DFT results

## BiSbOS2 (space group Cmme), Se substituting for S (4-fold site), 1/12 substitution
DD-RSH-CAM results
calculated max. energy gap near EF: 0.203 eV
calculated ε(lowest unoccupied) − ε(highest occupied): 0.203 eV

## Pt5S5Se3Te2 (space group P3m1), neutral Pt-on-Se antisite (site 2 of 3), 45-atom cell
r2SCAN+D3(BJ) results
maximum displacement of a host atom from its unrelaxed position: 0.280 Å